DFT results

We ran transition-state theory on r²SCAN+rVV10 on one He atom in borosilicate glass (Si₃₀B₈O₇₂ model, Si:B = 15:4) (at one cell's bottleneck, in a ring of 8 Si, 2 B and 10 O atoms, centred 2.48 Å from the nearest atom of the undisturbed glass, closest contact He to O 2.55 Å) (remark: not checked against measurements; the glass is a bond-switching model; uncertain by an order of magnitude or more; a real film may be far more permeable) and found that its log10 of the permeability in mol/(m s Pa) (that cell's, dilute gas, 25 °C) is -14.1, its log10 of the permeability in mol/(m s Pa) (that cell's, dilute gas, 200 °C) is -13.5, its log10 of the permeability in mol/(m s Pa) (that cell's, dilute gas, 400 °C) is -13.2 and its log10 of the permeability in mol/(m s Pa) (that cell's, dilute gas, 900 °C) is -12.8.

When one triplet O2 molecule in amorphous SiO_x network with stoichiometry x = 1.75 (represented by Si₄₀O₇₀) (at one cell's bottleneck, in a ring of 8 Si and 8 O atoms, centred 2.3 Å from the nearest atom of the undisturbed glass, closest contact O to O 2.65 Å) is calculated with transition-state theory on r²SCAN+rVV10 (remark: not checked against measurements; the glass is a bond-switching model; the search can miss sites where the gas takes an electron or reacts; may hold only below about 10^5 Pa; uncertain by an order of magnitude or more; a real film may be far more permeable), the log10 of the permeability in mol/(m s Pa) (that cell's, dilute gas, 25 °C) is -17.0.

We ran transition-state theory on r²SCAN+rVV10 on one He atom in a-Sc₂O₃ (at one cell's bottleneck, in a ring of 3 Sc and 3 O atoms, centred 1.82 Å from the nearest atom of the undisturbed glass, closest contact He to O 2.01 Å) (remark: not checked against measurements; a learned potential made the glass; uncertain by an order of magnitude or more; a real film may be far more permeable) and found that its log10 of the permeability in mol/(m s Pa) (that cell's, dilute gas, 25 °C) is -42.9, its log10 of the permeability in mol/(m s Pa) (that cell's, dilute gas, 200 °C) is -32.1 and its log10 of the permeability in mol/(m s Pa) (that cell's, dilute gas, 400 °C) is -26.6.

When one Cl2 molecule in a-Si₄O₅N₂ (at one cell's bottleneck, in a ring of 7 Si, 3 N and 4 O atoms, centred 2.13 Å from the nearest atom of the undisturbed glass, closest contact Cl to O 2.57 Å) is calculated with transition-state theory on r²SCAN+rVV10 (remark: not checked against measurements; a learned potential made the glass; for the intact gas, which may also react with the glass; uncertain by an order of magnitude or more; a real film may be far more permeable), the log10 of the permeability in mol/(m s Pa) (that cell's, dilute gas, 25 °C) is -89.6, the log10 of the permeability in mol/(m s Pa) (that cell's, dilute gas, 200 °C) is -62.7, the log10 of the permeability in mol/(m s Pa) (that cell's, dilute gas, 400 °C) is -49.0 and the log10 of the permeability in mol/(m s Pa) (that cell's, dilute gas, 900 °C) is -35.0.

When one CO molecule in a-As₂Se₃ is calculated with transition-state theory on r²SCAN+rVV10 (remark: not checked against measurements; a learned potential made the glass; uncertain by an order of magnitude or more; a real film may be far more permeable; in some cells a lower path may be missing, or one of the path's saddles is unconfirmed, so the barrier may be too low), the log10 of the permeability in mol/(m s Pa) (dilute gas, 25 °C, median over 5 cells) is -30.2, the log10 of the permeability in mol/(m s Pa) (dilute gas, 200 °C, median over 5 cells) is -24.7 and the log10 of the permeability in mol/(m s Pa) (dilute gas, 400 °C, median over 5 cells) is -21.7.

When one N2 molecule in a-InGaZnO₄ is calculated with transition-state theory on r²SCAN+rVV10 (remark: not checked against measurements; a learned potential made the glass; uncertain by an order of magnitude or more; a real film may be far more permeable; in some cells the gas reacts beyond the saddle, or the gas is partly an ion, which semilocal DFT favours, or a lower path may be missing, or what the saddle joins is unconfirmed, or the barrier is only a lower bound for its path, or one of the path's saddles is unconfirmed, so the barrier may be too low), the log10 of the permeability in mol/(m s Pa) (dilute gas, 25 °C, median over 5 cells) is -80.4, the log10 of the permeability in mol/(m s Pa) (dilute gas, 200 °C, median over 5 cells) is -56.5 and the log10 of the permeability in mol/(m s Pa) (dilute gas, 400 °C, median over 5 cells) is -44.3.

When one Ar atom in amorphous GeO2 (at one cell's bottleneck, in a ring of 11 Ge and 11 O atoms, centred 1.79 Å from the nearest atom of the undisturbed glass, closest contact Ar to O 2.65 Å) is calculated with transition-state theory on r²SCAN+rVV10 (remark: not checked against measurements; a learned potential made the glass; uncertain by an order of magnitude or more; a real film may be far more permeable), the log10 of the permeability in mol/(m s Pa) (that cell's, dilute gas, 25 °C) is -39.9, the log10 of the permeability in mol/(m s Pa) (that cell's, dilute gas, 200 °C) is -30.3 and the log10 of the permeability in mol/(m s Pa) (that cell's, dilute gas, 400 °C) is -25.4.

When one H2O molecule in a-Na₂Si₂O₅ is calculated with transition-state theory on r²SCAN+rVV10 (remark: not checked against measurements; a learned potential made the glass; for the intact gas, which may also react with the glass; uncertain by an order of magnitude or more; a real film may be far more permeable; in some cells one of the path's saddles is unconfirmed, so the barrier may be too low, or a lower path may be missing), the log10 of the permeability in mol/(m s Pa) (dilute gas, 200 °C, median over 5 cells) is -18.1 and the log10 of the permeability in mol/(m s Pa) (dilute gas, 400 °C, median over 5 cells) is -17.5.

When one N2 molecule in a-Y₂Si₂O₇ is calculated with transition-state theory on PBE0-D3(BJ) on r²SCAN+rVV10 geometries (remark: not checked against measurements; a learned potential made the glass; uncertain by an order of magnitude or more; a real film may be far more permeable; in some cells a lower path may be missing), the log10 of the permeability in mol/(m s Pa) (dilute gas, 25 °C, median over 5 cells) is -73.1, the log10 of the permeability in mol/(m s Pa) (dilute gas, 200 °C, median over 5 cells) is -51.9, the log10 of the permeability in mol/(m s Pa) (dilute gas, 400 °C, median over 5 cells) is -41.1 and the log10 of the permeability in mol/(m s Pa) (dilute gas, 900 °C, median over 5 cells) is -30.1.

When one Kr atom in amorphous SnO2 is calculated with transition-state theory on r²SCAN on r²SCAN+rVV10 geometries (remark: not checked against measurements; a learned potential made the glass; uncertain by an order of magnitude or more; a real film may be far more permeable; in some cells a lower path may be missing, or what the saddle joins is unconfirmed, or one of the path's saddles is unconfirmed, so the barrier may be too low, or the top is approximate, as no saddle converged), the log10 of the permeability in mol/(m s Pa) (dilute gas, 25 °C, median over 5 cells) is -122.9, the log10 of the permeability in mol/(m s Pa) (dilute gas, 200 °C, median over 5 cells) is -82.9 and the log10 of the permeability in mol/(m s Pa) (dilute gas, 400 °C, median over 5 cells) is -62.6.

When one H2O molecule in a-TiSi₂O₆ (at one cell's bottleneck, in a ring of 3 Ti, 6 Si and 9 O atoms, centred 2.05 Å from the nearest atom of the undisturbed glass, closest contact H to O 1.85 Å) is calculated with transition-state theory on r²SCAN+rVV10 (remark: not checked against measurements; a learned potential made the glass; bonds of the glass change; may hold only below about 10^-4 Pa; a lower path may be missing; uncertain by an order of magnitude or more; a real film may be far more permeable), the log10 of the permeability in mol/(m s Pa) (that cell's, dilute gas, 25 °C) is -20.0.

When one CO2 molecule in a-GeSe₂ (in the limiting constriction of one cell, whose centre lies 2.62 Å from the nearest atom of the undistorted network, shortest contact 2.85 Å for O···Se) is calculated with transition-state theory on r²SCAN+rVV10 (remark: not checked against measurements; a learned potential made the glass; may hold only below about 10^5 Pa; the top is approximate, as no saddle converged; uncertain by an order of magnitude or more; a real film may be far more permeable), the log10 of the permeability in mol/(m s Pa) (that cell's, dilute gas, 25 °C) is -18.8.

When one N2 molecule in a-Zr₂Al₂O₇ is calculated with transition-state theory on rev-vdW-DF2 on r²SCAN+rVV10 geometries (remark: not checked against measurements; a learned potential made the glass; for the intact gas, which may also react with the glass; uncertain by an order of magnitude or more; a real film may be far more permeable; in some cells the gas is partly an ion, which semilocal DFT favours, or one of the path's saddles is unconfirmed, so the barrier may be too low, or a lower path may be missing, or the barrier is only a lower bound for its path), the log10 of the permeability in mol/(m s Pa) (dilute gas, 25 °C, median over 5 cells) is -99.6, the log10 of the permeability in mol/(m s Pa) (dilute gas, 200 °C, median over 5 cells) is -68.6 and the log10 of the permeability in mol/(m s Pa) (dilute gas, 400 °C, median over 5 cells) is -52.9.

We ran transition-state theory on r²SCAN+rVV10 on one Kr atom in amorphous Ta2O5 (at one cell's bottleneck, in a ring of 6 Ta and 6 O atoms, centred 1.67 Å from the nearest atom of the undisturbed glass, closest contact Kr to O 2.55 Å) (remark: not checked against measurements; a learned potential made the glass; bonds of the glass change; the energy may include a settling of the glass; uncertain by an order of magnitude or more; a real film may be far more permeable) and found that its log10 of the permeability in mol/(m s Pa) (that cell's, dilute gas, 25 °C) is -72.9, its log10 of the permeability in mol/(m s Pa) (that cell's, dilute gas, 200 °C) is -51.3 and its log10 of the permeability in mol/(m s Pa) (that cell's, dilute gas, 400 °C) is -40.4.

We ran transition-state theory on r²SCAN+rVV10 on one Cl2 molecule in organosilicate glass (SiCOH) with CH3/Si = 1 (Si₂₂C₂₂O₃₃H₆₆ model) (in the limiting constriction of one cell, whose centre lies 2.22 Å from the nearest atom of the undistorted network, shortest contact 2.73 Å for Cl···H) (remark: not checked against measurements; the glass is a bond-switching model; for the intact gas, which may also react with the glass; what the saddle joins is unconfirmed; the barrier is only a lower bound for its path; a lower path may be missing; uncertain by an order of magnitude or more; a real film may be far more permeable) and found that its log10 of the permeability in mol/(m s Pa) (that cell's, dilute gas, 25 °C) is -16.6, its log10 of the permeability in mol/(m s Pa) (that cell's, dilute gas, 200 °C) is -15.9 and its log10 of the permeability in mol/(m s Pa) (that cell's, dilute gas, 400 °C) is -15.5.

We ran transition-state theory on r²SCAN+rVV10 on one Xe atom in amorphous Si:H at 10 at.% H concentration (cell composition H₁₂Si₁₀₈) (at one cell's bottleneck, in a ring of 11 Si atoms, centred 2.19 Å from the nearest atom of the undisturbed glass, closest contact Xe to Si 2.90 Å) (remark: not checked against measurements; a learned potential made the glass; bonds of the glass change; a lower path may be missing; uncertain by an order of magnitude or more; a real film may be far more permeable) and found that its log10 of the permeability in mol/(m s Pa) (that cell's, dilute gas, 25 °C) is -119.9, its log10 of the permeability in mol/(m s Pa) (that cell's, dilute gas, 200 °C) is -81.0 and its log10 of the permeability in mol/(m s Pa) (that cell's, dilute gas, 400 °C) is -61.3.